DFT results

We ran r2SCAN ΔSCF on r2SCAN+rVV10 geometries on a C atom (bonded to 3 H and N; one of 6 alike) of intact adsorbed ZrCp(NMe2)3 on amorphous Si3N4 bearing 4.3 NH2 groups and 4.3 NH groups per square nanometer (surface coverage 0.86 nm⁻²) (remark: not checked against measurements; one small patch, and a learned potential made the glass; the surface is metastable, as it has a lower form; partly dissociated, with a bond stretched by over 18%; a bond of the surface opens) and found that its core-level C 1s binding-energy shift (relative to C bonded to 3 H and N in gaseous ZrCp(NMe2)3) is -0.72 eV, its initial-state part of the C 1s shift (relative to C bonded to 3 H and N in gaseous ZrCp(NMe2)3) is 0.09 eV and its final-state (screening) part of the C 1s shift (relative to C bonded to 3 H and N in gaseous ZrCp(NMe2)3) is -0.81 eV.